At the HISS level, TiSiGe in Amm2, orthorhombic ((010) plane strained biaxially by +0.75%) shows an electronic DOS in a window of about ±0.2 eV centered on the Fermi energy of 0.155 states/eV per atom, a strain-induced change in total energy of 1.498 meV atom⁻¹ and an average in-plane stress (tensile positive) of 2.140 GPa.
According to MACE-MPA-0 (machine-learned potential), PtPdGeSi in P4mm (remark: without LO-TO splitting) has a highest-frequency Γ mode without LO–TO splitting of 290 cm^-1.
According to SevenNet-0 (machine-learned potential), Ca2TlGaN2 in P4mm has an elastic tensor component C44 of 22.82 GPa, a VRH Poisson's ratio of 0.302, a polycrystalline longitudinal sound velocity of 3.830 km/s, a speed of sound (shear waves, polycrystal) of 2.041 km/s and an elastic-constant Debye temperature TD of 259.8 K.
At the PET-OMat-S (machine-learned potential) level, NbCo4Ti5 in P4/mmm, tetragonal shows a lowest q = 0 optical phonon frequency ν_opt (minus sign if imaginary) of 61.88 cm^-1.